According to r²SCAN, NiI [P-3m1] (remark: the magnetic order is undecided) has a magnetization M of 0.00 μ_B/atom.
At the r²SCAN+rVV10 level, RaCuSi2O6 [P4/mmm] shows a maximum local magnetic moment of 0.67 Bohr magnetons, a net magnetization of 0.00 T and an E(lowest non-FM order) − E(FM) of -8 meV per magnetic atom.
According to r²SCAN, CuZnFe4O8 [R3m] has a volume per atom of 10.5 A^3/atom.
According to r²SCAN+rVV10, Hf$_2$IrTe$_2$ [R$\bar{3}$m, No. 166] has a theoretical band-gap energy of 0.00 eV.
At the r²SCAN level, BeV4O5 [Cm] shows a maximum local magnetic moment of 2.04 Bohr magnetons, a net magnetization of 0.00 T and an E(lowest non-FM order) − E(FM) of -379 meV per magnetic atom.
According to r²SCAN, KBaAl$_4$Si$_4$ [P4/mmm, No. 123] has a formation energy per atom of -0.19 eV per atom.
At the r²SCAN+rVV10 level, Cd$_3$GaSb$_3$ [P$\bar{6}$m2, No. 187] shows a magnetization M of 0.00 μ_B/atom.
According to r²SCAN, Ta2Pb13Sn2Se3 [P-6m2] has a formation energy per atom of -0.18 eV per atom.
At the r²SCAN level, Ta3V2OsIr2 [Pmm2] shows a magnetization M of 0.00 μ_B/atom.
According to r²SCAN+D4, LiAlSi$_2$O$_6$ [P1, No. 1] has a formation energy per atom of -3.01 eV per atom. Experiment gives LiAlSi2O6 (α-spodumene, C2/c) a formation enthalpy of -3055 kJ/mol.
At the r²SCAN level, CrPd$_7$Si [P4/nmm, No. 129] shows a formation energy per atom of -0.27 eV per atom.
At the r²SCAN+rVV10 level, Na$_2$CrSe$_2$ [Immm, No. 71] shows a formation energy per atom of -0.97 eV per atom.
At the r²SCAN+U level, NaTlFe$_2$O$_6$ [P2$_1$/m, No. 11] shows a magnetization M of 0.80 μ_B/atom.
At the r²SCAN+rVV10 level, Re$_3$SiAs$_6$ [Fmm2, No. 42] shows a magnetization M of 0.00 μ_B/atom.
At the r²SCAN level, BaTi$_2$Rh$_4$Ge$_2$ [P4/mmm, No. 123] shows a formation energy per atom of -0.82 eV per atom.
At the r²SCAN+rVV10 level, LiVF$_4$ [I4$_1$md, No. 109] shows a maximum local magnetic moment of 1.51 Bohr magnetons, a net magnetization of 0.37 T and an E(lowest non-FM order) − E(FM) of 7 meV per magnetic atom.